Simulation summary

When an atomically thin sheet of HfSeTe (isotropic in-plane strain of +1.5%) is calculated with r2SCAN meta-GGA, the E_strain is 4.227 meV per atom and the average in-plane stress σ_2D (+ tensile, − compressive) is 1.122 N/m. We ran DFT-LDA on In2Ga3N5 in C2 (-1% uniaxial strain along [010]) and found that its electron band mass is 0.08 mₑ.